At the LDA level, GaCu₂ScO₄ (#164) shows a mean electron mass of 0.49 electron masses.
According to GLLB-SC, ordered WS₁.₅Se₀.₅ (#156) (uniaxially strained by +2% along [11-20]) (remark: doubtful) has a mean electron mass of 0.44 electron masses.
At the GFN1-xTB (tight binding) level, ordered Ge₀.₂Si₀.₈C (#82) (uniaxially strained by -1% along [110]) (remark: doubtful) shows a mean electron mass of 0.41 electron masses.
According to GLLB-SC, rutile SnO2 (P42/mnm) (-2% biaxial strain in the (001) plane) has a mean electron mass of 0.23 electron masses. As measured, unstrained SnO2 (P42/mnm) has an electron mass of 0.3 m_e (density-of-states).
At the r2SCAN level, BiKNa₂F₆ (#225) shows a mean electron mass of 1.42 electron masses.
According to WC, TiZrHf₂O₈ (#115) has a mean electron mass of 1.29 electron masses.
According to mBJ, Zr₃Ge₂SiN₈ (#6) (remark: doubtful) has a mean electron mass of 0.88 electron masses.
According to GFN1-xTB (tight binding), WMoS3Se (P3m1) (+2% biaxial strain in the (0001) plane) has a mean electron mass of 0.80 electron masses.